formula	space group	system	method	remark	result
RuNbN₂	P3m1, trigonal	P = 6 GPa	PET-OMAD-S (machine-learned potential)	-	volume per atom 12.0 Å3/atom
PbSi₅Ge₆	Pmm2, orthorhombic	-	DFT-PBE	doubtful: it includes the strain energy of another functional's geometry	heat of formation 0.11 eV per atom
Ba₂SrHf₃O₉	Cmmm, orthorhombic	-	DFT-r2SCAN	-	heat of formation -3.64 eV per atom
TaGe	F-43m, cubic	-	revPBE	-	DOS within ~0.2 eV of EF 0.837 states/eV per atom; ⟨vF⟩ 3.695 10⁵ m/s
LuCuSn	P63mc	+1.6% biaxial strain in the (10-10) plane, other dimensions held	DFT-PBE	-	DOS within ~0.2 eV of EF 0.153 states/eV per atom
W2SSe3	-	sheet, +1% biaxial strain in its plane	SCAN	-	calculated electronic band gap 0.00 eV
Sc2GeSiO7	Cm	-	DFT (LDA)	doubtful	hole conductivity effective mass (directional harmonic mean) 2.961 mₑ
PtCu₆	R-3m, rhombohedral	biaxially strained by -1% in the (0001) plane	DFT-PBEsol	-	DOS within ~0.2 eV of EF 0.324 states/eV per atom; strain energy 2.822 meV/atom; mean in-plane stress σ∥ (positive = tensile) -3.695 GPa